ErTl (space group Pm$\bar{3}$m, no. 221), (110) slab, 10.6 Å film
functional: DFT (r2SCAN)
remark: doubtful: the cells may be in different spin or electronic states, so their differences needn't come from the stated change
total magnetic moment per atom: 1.40 Bohr magnetons per atom

Ni$_{4}$Zn, (110) thin film, about 12 Å thick ({210} on the underlying cubic axes), with Cu for the outermost Ni
functional: HISS
total magnetic moment per atom: 0.60 Bohr magnetons per atom

CoNiCu$_{3}$ (space group R3m, no. 160)
functional: HISS
total magnetic moment per atom: 0.57 Bohr magnetons per atom

dicobalt nitride (Co$_{2}$N) (space group Pnnm, no. 58), (100) slab, 4.2 Å film
functional: DFT-PBEsol
total magnetic moment per atom: 0.27 Bohr magnetons per atom

MgMnBi$_{2}$S$_{4}$Cl$_{2}$ (space group C2/m, no. 12), (010) slab, 3.8 Å film
functional: DFT-PBEsol
remark: not the ground state
total magnetic moment per atom: 0.50 Bohr magnetons per atom

CoCu$_{3}$ (space group C2/m, no. 12), (010) slab, 7.4 Å film
functional: WC
total magnetic moment per atom: 0.39 Bohr magnetons per atom

Ba4Cu4Co2O4Se3S (space group Amm2)
functional: DFT-PBEsol
total magnetic moment per atom: 0.22 Bohr magnetons per atom

2H-VS2 (space group P63/mmc), sheet, 3 layers
functional: r2SCAN+rVV10
total magnetic moment per atom: 0.33 Bohr magnetons per atom

Hf$_{2}$Co$_{4}$Ga$_{3}$ (space group C2/m, no. 12), (010) slab, 6.4 Å film
functional: TASK
remark: doubtful
total magnetic moment per atom: 0.33 Bohr magnetons per atom

FeWO$_{4}$Cl (space group P4/nmm, no. 129)
functional: TASK
remark: not the ground state
total magnetic moment per atom: 0.71 Bohr magnetons per atom

RhCo$_{8}$ (space group I4/mmm, no. 139), (100) slab, 3.7 Å film
functional: PBEsol+SOC
total magnetic moment per atom: 1.68 Bohr magnetons per atom

Mn$_{2}$FePtNi$_{8}$ (space group Cm, no. 8)
functional: DFT-PBEsol
total magnetic moment per atom: 1.20 Bohr magnetons per atom

MnPt$_{2}$Se$_{6}$ (space group C2/m, no. 12), two-dimensional structure, 1 layer
functional: DFT (LDA)
total magnetic moment per atom: 0.33 Bohr magnetons per atom

Tl$_{2}$MnGeCl$_{6}$ (space group R$\bar{3}$, no. 148), (10$\bar{1}$0) slab, 8.3 Å film
functional: BEEF-vdW
remark: not the ground state
total magnetic moment per atom: 0.50 Bohr magnetons per atom

Fe, (0001) film, about 8 Å thick, with Ni for the outermost Fe
functional: DFT (LDA)
total magnetic moment per atom: 1.40 Bohr magnetons per atom

MgFe6Ge4 (space group R-3m), (0001) surface, 13.0 Å film
functional: DFT-PBEsol
total magnetic moment per atom: 0.89 Bohr magnetons per atom

Co$_{4}$Pt$_{4}$Ni (space group I4/mmm, no. 139)
functional: DFT (r2SCAN)
total magnetic moment per atom: 1.12 Bohr magnetons per atom

BaSrVO$_{4}$ (space group Cmcm, no. 63)
functional: hybrid DFT (HSE06)
total magnetic moment per atom: 0.14 Bohr magnetons per atom

Y$_{2}$CoAl (space group P4/mmm, no. 123), (110) slab, 9.6 Å film
functional: DFT (r2SCAN)
total magnetic moment per atom: 0.13 Bohr magnetons per atom

diiron boride (Fe$_{2}$B) (space group I4/mcm, no. 140)
functional: DFT-PBEsol
total magnetic moment per atom: 1.08 Bohr magnetons per atom
experiment: saturation moment per atom = 1.27 μB (extrapolated to 0 K)

TiNbCo$_{4}$Al$_{2}$ (space group P4/mmm, no. 123)
functional: OFR2
total magnetic moment per atom: 0.38 Bohr magnetons per atom

M-type GdTaO4 (space group C2/c), (110) surface, 4.8 Å film
functional: N12
total magnetic moment per atom: 1.17 Bohr magnetons per atom

potassium hexabromoiridate(IV) (K$_{2}$IrBr$_{6}$) (space group C2/m, no. 12)
functional: DFT (r2SCAN)
total magnetic moment per atom: 0.11 Bohr magnetons per atom

Fe$_{3}$As (space group Pm$\bar{3}$m, no. 221)
functional: r2SCAN+rVV10
total magnetic moment per atom: 2.14 Bohr magnetons per atom